Computed values

LAK predicts that Ti3NbSi8 (Cm) has a density of states within about 0.4 eV of the Fermi energy of 0.312 states/eV per atom.